Computed values

We ran r2SCAN+rVV10 on a (001)-oriented surface of CrIr$_{4}$ (I4/m) (film thickness 3.8 Å) (remark: doubtful) and found that its work function φ is 5.28 eV.

We ran r2SCAN on Rh$_{3}$CoGa$_{4}$ (P4/mmm) and found that its magnetization M is 0.12 Bohr magnetons per atom.